Task: estimate the rev-vdW-DF2 result for Ru(dmpd)2 adsorbed on Ru(0001) precovered with 5.0 O per nm² (1.59 nm² cell, dmpd: 2,4-dimethylpentadienyl).
Answer: d_min(C–Ru), adsorbate C to surface Ru 2.19 angstrom, r_max(Ru–C), adsorbate-internal bonds 2.53 angstrom, longest C-C bond length in the adsorbate 1.52 angstrom and adsorbate C–H bond length 1.15 angstrom